Calculated properties

- BaYCoMnO₅ (No. 8): r2SCAN+U elastic constant C44 51.7 GPa, elastic constant C55 56.9 GPa, elastic constant C66 49.6 GPa, elastic constant C15 -1.5 GPa, elastic constant C25 1.4 GPa, elastic constant C35 -0.1 GPa
- C₅H₃NOS (No. 14): r2SCAN+rVV10 elastic constant C11 15.6 GPa, elastic constant C12 4.9 GPa, elastic constant C13 8.8 GPa, elastic constant C22 63.3 GPa, elastic constant C23 4.9 GPa, elastic constant C33 15.0 GPa
- C₁₄H₃₄B₁₈CoOS₄ (No. 1): r2SCAN+rVV10 elastic constant C44 4.9 GPa, elastic constant C55 6.5 GPa, elastic constant C66 8.4 GPa, elastic constant C14 -0.8 GPa, elastic constant C15 -0.2 GPa, elastic constant C16 2.2 GPa
- strontium gallium telluride (SrGa₂Te₄) (No. 66): r2SCAN+rVV10 elastic constant C44 10.9 GPa, elastic constant C55 17.0 GPa, elastic constant C66 21.5 GPa
- Sr2Pt(OH)8 (P21/c): r2SCAN meta-GGA elastic constant C44 34.8 GPa, elastic constant C55 29.3 GPa, elastic constant C66 31.4 GPa, elastic constant C15 2.4 GPa, elastic constant C25 2.5 GPa, elastic constant C35 6.8 GPa
- La4Ti3O8S4 (C2): r2SCAN meta-GGA elastic constant C44 75.0 GPa, elastic constant C55 59.1 GPa, elastic constant C66 53.5 GPa, elastic constant C15 15.0 GPa, elastic constant C25 3.0 GPa, elastic constant C35 8.4 GPa
- intermetallic Nb₂W₅Mo₅ (No. 12): r2SCAN meta-GGA elastic constant C44 162 GPa, elastic constant C55 112 GPa, elastic constant C66 111 GPa, elastic constant C15 -0.9 GPa, elastic constant C25 0.8 GPa, elastic constant C35 -2.3 GPa
- tungsten nickel phosphide (W₂NiP₃) (No. 12): r2SCAN meta-GGA elastic constant C46 -27.4 GPa
- C₁₂H₂₄Br₂FeN₂₄O₆ (No. 2): r2SCAN+rVV10 elastic constant C44 10.8 GPa, elastic constant C55 11.5 GPa, elastic constant C66 18.8 GPa, elastic constant C14 -3.1 GPa, elastic constant C15 -4.0 GPa, elastic constant C16 10.6 GPa
- intermetallic SrCu₂Al₃ (No. 63): r2SCAN meta-GGA elastic constant C11 117 GPa, elastic constant C12 54.2 GPa, elastic constant C13 32.0 GPa, elastic constant C22 135 GPa, elastic constant C23 53.3 GPa, elastic constant C33 174 GPa
- C12H8N2O4Zn (Fdd2): r2SCAN+rVV10 elastic constant C11 53.5 GPa, elastic constant C12 6.6 GPa, elastic constant C13 24.7 GPa, elastic constant C22 19.0 GPa, elastic constant C23 8.1 GPa, elastic constant C33 20.3 GPa
- Nb2GaC (R-3m): r2SCAN meta-GGA elastic constant C11 315 GPa, elastic constant C12 96.6 GPa, elastic constant C13 123 GPa, elastic constant C33 269 GPa, elastic constant C44 57.3 GPa, elastic constant C14 15.5 GPa